DFT results

DFT-r2SCAN predicts that a slab model of the (010) surface of Cu<sub>2</sub>Ag<sub>2</sub>TeO<sub>6</sub> (≈9-Å-thick layer with the outermost Cu substituted by Co, indices in the ordered crystal's lattice basis) has a magnetic moment of 0.4 Bohr magnetons per atom.